We ran HISS on the Ti-Ni-Zn-Al compound Ti2Ni4ZnAl (space group P-3m1) (-3.6% uniaxial strain along [1-100]) and found that its mean atomic volume is 12.7 A^3/atom.

When C4F6 (space group R-3m) (+3% biaxial strain in the (0001) plane) is calculated with r2SCAN+D3(BJ) (remark: without LO-TO splitting), the highest optical phonon frequency at Γ is 2385 cm^-1.

When the magnesium tin oxide MgSn5O6 (space group P4mm) is calculated with HSE06@PBE, the theoretical min. direct gap is 2.102 eV.

We ran PBEsol on the Nb-Mn-Al compound Nb2Mn3Al (space group P4/mmm) and found that its mean atomic volume is 13.4 A^3/atom.

When the gadolinium titanium oxide Gd2Ti2O7 (space group C2/m) is calculated with PBEsol, the mean atomic volume is 15.0 A^3/atom.

When the scandium titanium nitride Sc2TiN3 (space group Cmmm) is calculated with HSE06, the theoretical band gap E_g is 0.00 eV.

When the sodium chloride NaCl (space group R3m) (+3% biaxial strain in the (11-20) plane) is calculated with HSE06, the theoretical band gap E_g is 6.17 eV. Measurements on unstrained NaCl (phase not stated) find a band gap of 9.0 eV (84 K).

We ran r²SCAN on Na2LiCa6N3Te3 (space group C2/m) and found that its conduction-band effective mass is 0.37 mₑ.

We ran r²SCAN on the Ti-Ru-Al compound TiRu4Al3 (space group Cmmm) and found that its crystal density is 8.153 g cm⁻³, its nearest-neighbor distance averaged over all atoms is 2.591 Å, its a-axis lattice constant is 6.010 Å, its b lattice parameter is 12.02 Å and its c-axis length is 6.013 Å.

We ran PET-OMat-S (machine-learned potential) on Ba2OsN2 (space group I4/mmm) and found that its mean atomic volume is 23.6 A^3/atom.

When the indium gallium aluminum nitride InGaAl5N7 (space group R3m) is calculated with r2SCAN+SOC (remark: doubtful: it includes the strain energy of another functional's geometry), the heat of formation is -1.19 eV atom⁻¹.

When the tantalum tin arsenide Ta6Sn2As (space group P-62m) is calculated with HSEsol, the density of electronic states g(E) within roughly 0.2 eV on either side of the Fermi level is 0.643 states/eV per atom.

We ran r2SCAN+D3(BJ) on C10H6As4S4 (space group Fmmm) and found that its mean atomic volume is 16.5 A^3/atom.

When VOF2 (space group C2/c) is calculated with PBEsol, the density of electronic states g(E) within roughly 0.4 eV on either side of the Fermi level is 0.425 states/eV per atom, the spin polarization ratio near the Fermi energy is 92.19 % and the max. atomic spin moment m_s is 1.025 μ_B.

When KTlCdSnSe4 (space group I222) is calculated with PBEsol, the heat of formation is -0.62 eV atom⁻¹.

When C20H8I2Mn2O8S2 (space group P-1) is calculated with rVV10, the heat of formation is -0.42 eV atom⁻¹.

When the lead mercury sulfide Pb5HgS6 (space group C2/m) is calculated with PET-MAD-S 1.6 (machine-learned potential), the mean atomic volume is 25.9 A^3/atom.

When ScB6As7 (space group R3) (on the lattice of AlB6As7) is calculated with PBEsol, the K_0 is 128 GPa.

We ran HSE06 on Hf5C4O (space group R-3m) (-1% uniaxial strain along [11-20]) and found that its theoretical band gap E_g is 0.00 eV.

When ordered Sr3Al0.5In0.5O (space group Fm-3m) (+1.5% biaxial strain in the (001) plane) is calculated with r²SCAN, the mean atomic volume is 28.3 A^3/atom.

We ran PBEsol on CaNi2Sb2 (space group I4/mmm) (on the lattice of SrNi2Sb2) and found that its density of electronic states g(E) within roughly 0.2 eV on either side of the Fermi level is 0.488 states/eV per atom.

When W4AuGeC2 (space group P-6m2) is calculated with PBEsol, the heat of formation is 0.11 eV atom⁻¹.

We ran HSE06 on the magnesium molybdenum fluoride MgMoF6 (space group P-31c) (-0.8% biaxial strain in the (0001) plane) and found that its theoretical band gap E_g is 2.22 eV.

We ran LDA on Pd8TeSe (space group C2) (+2% biaxial strain in the (001) plane) and found that its density of electronic states g(E) within roughly 0.2 eV on either side of the Fermi level is 0.679 states/eV per atom.